DFT results

Calculations on OsRu3P8 in #12 with GLLB-SC yield a calculated electronic band gap of 0.84 eV.

Calculations on C (carbon) in #166 ((0001)-plane biaxial strain: -0.8%) with PBE+D2 yield a calculated electronic band gap of 0.00 eV. Experiment gives unstrained C (diamond, Fd-3m) a band gap of 5.4 eV (298 K).